DFT results

aluminum (110) surface, bare before adsorption, with 13.3 × 10¹⁴ H atoms/cm² adsorbed, cell area 0.90 nm² by r2SCAN+rVV10 (remark: a rebuilt layer, which a real surface needn't reach; from a provisional projection) -> average back-bond ICOHP to Al before surface modification (bonds that stay intact, surface Al that receives 1 added H) -1.96 eV, ⟨ICOHP⟩ of intact Al–Al backbonds, after modification, surface Al with 1 added H -1.89 eV